First-principles data

MACE-MPA-0 (machine-learned potential) gives perovskite LaLuO3 a formation energy of -3.74 eV/atom. GGA-PBEsol gives ZnLaAg2 [R-3m, #166] an elastic constant C13 of 49.85 GPa, an elastic constant C33 of 82.24 GPa, an elastic constant C44 of 25.19 GPa, a Poisson's ratio (Hill average) of 0.339, a longitudinal speed of sound in a polycrystal of 3.611 km/s and a transverse speed of sound in a polycrystal of 1.782 km/s. MS1 gives Fe6Ni3SiGe2 [Imm2, #44] a magnetic moment of 1.31 μB/atom. r2SCAN+rVV10 gives CsCl-type VRu (+3% biaxial strain parallel to (110), zero out-of-plane strain) a density of states within about 0.2 eV of the Fermi level of 1.701 states/eV per atom, a mean Fermi velocity of 2.862 10⁵ m/s, an energy relative to the unstrained cell of 40.75 meV/atom and a mean in-plane stress, positive in tension of 15.74 GPa.